HfO2 (space group Pca21), Ta on Hf's site next to Zr on Hf's site, charge 0, spin 1/2, about C1 symmetry, nucleus: O with 1 Ta at 2.02 Å, 1 Zr at 2.14 Å and 1 Hf at 2.15 Å, 2.02 Å from the atom with the most spin; HSE06 hybrid DFT (remark: the electron may be partly the host's own); smallest-magnitude principal value of the ¹⁷O hyperfine tensor -1.95 MHz; principal component of A(¹⁷O) with the second-largest magnitude 5.79 MHz; oxygen-17 hyperfine interaction tensor eigenvalue farthest from zero 7.44 MHz; core-polarization contribution to the ¹⁷O isotropic hyperfine coupling constant 0.39 MHz
θ-Al2O3 (space group C2/m), N on O's site next to interstitial H, charge +1, spin 1/2, on the O site with 3 Al at a mean 1.79 Å, about C1 symmetry, nucleus: O with 3 Al at 1.75 to 1.87 Å, 2.9 Å from the atom with the most spin; HSE06 hybrid DFT (remark: this charge is never the stable one); smallest-magnitude principal value of the ¹⁷O hyperfine tensor -0.01 MHz; principal component of A(¹⁷O) with the second-largest magnitude 0.01 MHz; oxygen-17 hyperfine interaction tensor eigenvalue farthest from zero -11.2 MHz; core-polarization contribution to the ¹⁷O isotropic hyperfine coupling constant 2.83 MHz